Calculated properties

C14 Laves phase ZrRu2, DFT-r2SCAN optimised crystal structure | r²SCAN + Boltzmann transport with a constant mean free path (remark: this method missed its lab check; the mean Hall coefficient's sign depends on the scattering that is assumed; the bands' parts of the mean Hall coefficient nearly cancel, so unequal scattering could change even its sign) | low-field ordinary Hall constant at 295 K for a field applied along the a direction (positive if hole-like): 1.36 ×10⁻¹⁰ m³/C | low-field ordinary Hall coefficient RH at 295 K for B ∥ c: -1.80 ×10⁻¹⁰ m³/C | ordinary RH at 295 K (low-field limit, directional average, negative if electron-like): 0.308 ×10⁻¹⁰ m³/C